Compound & Symmetry & Functional & Result \\
\hline
orthorhombic iridium palladium silicide IrPdSi & Pnma & r²SCAN & interband ε2 (3 eV) 12; interband ε2 (5 eV) 6.6 \\
orthorhombic yttrium copper silicide Y2Cu3Si & Pmm2 & r²SCAN & interband ε2 (3 eV) 6.1; interband ε2 (5 eV) 8.1 \\
tetragonal calcium platinum antimonide Ca5Pt2Sb & I4/mcm & r²SCAN & interband ε2 (3 eV) 9.1; interband ε2 (5 eV) 5.2 \\
rhombohedral Mg-Ag-Ga compound MgAg2Ga2 & R-3m & r²SCAN & interband ε2 (3 eV) 10; interband ε2 (5 eV) 2.7 \\
tetragonal Zr-Rh-Pt compound ZrRh2Pt & P4/mmm & r²SCAN & interband ε2 (3 eV) 29; interband ε2 (5 eV) 9.6 \\
cubic silver iridium sulfide AgIr5S8 & F-43m & r²SCAN & interband ε2 (3 eV) 11; interband ε2 (5 eV) 8.2 \\
tetragonal hafnium manganese germanide HfMnGe & I4/mmm & r²SCAN & interband ε2 (3 eV) 15; interband ε2 (5 eV) 10 \\
YMg3Ag2 & P63/mmc & r²SCAN & interband ε2 (3 eV) 6.7; interband ε2 (5 eV) 4.4 \\
monoclinic Sr-Pt-Zn compound Sr5Pt2Zn5 & C2/m & r²SCAN & interband ε2 (3 eV) 6.5; interband ε2 (5 eV) 2.9 \\
orthorhombic Ba-Ir-Zn compound BaIrZn3 & Imma & r²SCAN & interband ε2 (0.5 eV) 21; interband ε2 (0.75 eV) 20; interband ε2 (1 eV) 17; interband ε2 (1.25 eV) 12; interband ε2 (1.5 eV) 7.6; interband ε2 (2 eV) 9.7 \\
tetragonal sodium hafnium rhenium oxide Na2HfReO6 & I4/m & r²SCAN & interband ε2 (3 eV) 0.64; interband ε2 (5 eV) 2.3 \\
tetragonal ordered BaZn2Sn0.5Si1.5 & P-4m2 & r²SCAN & interband ε2 (3 eV) 21; interband ε2 (5 eV) 7.0 \\
tetragonal YRh2GeSi & I4mm & r²SCAN & interband ε2 (0.5 eV) 45; interband ε2 (0.75 eV) 40; interband ε2 (1 eV) 32; interband ε2 (1.25 eV) 24; interband ε2 (1.5 eV) 21; interband ε2 (2 eV) 16 \\
CoMn2S4 & Fd-3m & r²SCAN & interband ε2 (3 eV) 9.3; interband ε2 (5 eV) 6.0 \\
orthorhombic calcium copper silicide Ca2CuSi3 & Fmmm & r²SCAN & interband ε2 (0.5 eV) 14; interband ε2 (0.75 eV) 19; interband ε2 (1 eV) 16; interband ε2 (1.25 eV) 9.3; interband ε2 (1.5 eV) 7.9; interband ε2 (2 eV) 15 \\
monoclinic Sr-Pt-Sn compound SrPtSn & C2/m & r²SCAN & interband ε2 (0.5 eV) 29; interband ε2 (0.75 eV) 30; interband ε2 (1 eV) 28; interband ε2 (1.25 eV) 24; interband ε2 (1.5 eV) 17; interband ε2 (2 eV) 13 \\